Calculated properties

I-42d CdSnAs2(110) on F-43m CdS(110) | r2SCAN+rVV10 | work of separation: 1.16 J/m² | shortest distance across: 2.53 Å | interface dipole: -0.26 eV
Pbcn Mo2C(010) on P213 RhSi(110) | r2SCAN+rVV10 | work of separation: 3.73 J/m² | shortest distance across: 1.87 Å | contact potential: -0.70 eV
bct indium (001) on top of wurtzite-stannite Cu2CdSiSe4 (010) | r2SCAN+rVV10 (remark: this method failed a lab check: work of separation) | work of separation: 0.44 J/m²
cubic TiIr3 (100) on top of cubic TiPtSn (100) | r2SCAN+rVV10 (remark: this method failed a lab check: work of separation) | work of separation: 3.85 J/m²
monoclinic Cu6Sn5 (100) on top of hexagonal close-packed osmium (0001) | r2SCAN+rVV10 | work of separation: 3.27 J/m² | shortest distance across: 2.53 Å | contact potential: -0.89 eV
Cd(0001) on HfO2(001) (tetragonal zirconia structure) | r2SCAN+rVV10 (remark: this method failed a lab check: a work of adhesion's change between two substrates) | work of separation: 0.49 J/m² | work of adhesion (at most twice the metal's surface energy): 0.49 J/m² | contact angle: 86 degrees
rock-salt niobium nitride (100) on top of cubic gallium phosphide (110) | r2SCAN+rVV10 (remark: this method failed a lab check: work of separation) | work of separation: 1.21 J/m²
cubic cadmium sulfide (110) on top of cubic indium arsenide (110) | r2SCAN+rVV10 | work of separation: 1.20 J/m² | shortest distance across: 2.56 Å | interface dipole: 0.25 eV
trigonal CaZn2As2 (0001) on top of cubic cadmium selenide (111)A | r2SCAN+rVV10 | work of separation: 0.84 J/m² | shortest distance across: 2.65 Å | interface dipole: 0.40 eV
tetragonal titanium trialuminide (001) on top of tetragonal AlInAs2 (001) [zincblende (100)] | r2SCAN+rVV10 (remark: this method failed a lab check: work of separation) | work of separation: 1.76 J/m²
Fd-3m LaRh2(100) on I4/mmm NbGa3(001) | r2SCAN+rVV10 | work of separation: 3.74 J/m² | shortest distance across: 2.49 Å | contact potential: -0.76 eV
titanium nitride (001)/δ-MoN-type molybdenum mononitride (10−11) | r2SCAN+rVV10 | work of separation: 2.69 J/m² | work of adhesion (at most twice the metal's surface energy): 2.69 J/m² | contact angle: 59 degrees | spacing: 1.90 Å
orthorhombic Y4C5 (110) on top of hexagonal cadmium selenide (11-20) | r2SCAN+rVV10 (remark: this method failed a lab check: work of separation) | work of separation: 1.09 J/m²
indium (101)/BaO-terminated cubic perovskite-type barium zirconate (001) | r2SCAN+rVV10 (remark: this method failed a lab check: a work of adhesion's change between two substrates) | work of separation: 0.68 J/m² | work of adhesion (at most twice the metal's surface energy): 0.68 J/m² | contact angle: 72 degrees
monoclinic molybdenum ditelluride (001) on top of cubic manganese sulfide (100) | r2SCAN+rVV10 (remark: this method failed a lab check: work of separation) | work of separation: 0.34 J/m²
orthorhombic SrCaSn (100) on top of yellow thallium iodide (010) | r2SCAN+rVV10 | work of separation: 0.80 J/m² | shortest distance across: 3.06 Å | interface dipole: -1.47 eV
Mn5Si3-type pentatitanium trisilicide (10-11) on top of monoclinic zirconium triselenide (001) | r2SCAN+rVV10 (remark: this method failed a lab check: work of separation) | work of separation: 2.62 J/m²
orthorhombic YGe3 (001) on top of monoclinic molybdenum ditelluride (001) | r2SCAN+rVV10 | work of separation: 0.56 J/m² | shortest distance across: 2.90 Å | contact potential: -0.57 eV
P63/mmc InSe(0001) on Fddd Sc2Te3(001) | r2SCAN+rVV10 | work of separation: 0.23 J/m² | shortest distance across: 3.20 Å | interface dipole: -0.28 eV
P-6m2 NbN(10-12) on Fm-3m NiO(100) | r2SCAN+rVV10 (remark: this method failed a lab check: work of separation) | work of separation: 3.01 J/m²
C2/c MgGeO3(110) on P21/c PrCuS2(011) | r2SCAN+rVV10 | work of separation: 1.00 J/m² | shortest distance across: 2.38 Å | interface dipole: -0.48 eV
I41/amd ZrSiO4(100) on Fm-3m CaF2(111) | r2SCAN+rVV10 | work of separation: 0.97 J/m² | shortest distance across: 2.06 Å | interface dipole: 0.82 eV
orthorhombic perovskite potassium niobate (010) on top of tetragonal copper(I) sulfide (100) | r2SCAN+rVV10 | work of separation: 0.79 J/m² | shortest distance across: 1.93 Å | interface dipole: -0.76 eV
F-43m AlAs(110) on I-42d ZnSnAs2(110), fit 4 | r2SCAN+rVV10 | work of separation: 0.99 J/m² | shortest distance across: 2.40 Å | interface dipole: 0.00 eV